Simulation summary

We ran r2SCAN+rVV10 with HSE06 band edges on the hexagonal Co(10-11)/Th3P4(110) contact (remark: this method failed a lab check: a barrier's change between two metals on one substrate) and found that its electron barrier is -0.207 eV and its hole barrier is 0.753 eV.